DFT results

r²SCAN+rVV10//rev-vdW-DF2 run on reaction MoH2Cp2* + H* → MoHCp2* + H2* on Mo(111) (remark: the same calculation in rev-vdW-DF2 missed its lab check; the barrier may be far too high, as the path may not begin at the reactant's lowest pose) finished: activation barrier from reactants adsorbed at infinite separation = 1.56 eV
RPBE//rev-vdW-DF2 run on CH3C(O)CHC(CH2)O* + O* -> CH2C(O)CHC(CH2)O* + OH* on Ru (10-11) finished: activation barrier from reactants adsorbed at infinite separation = 1.28 eV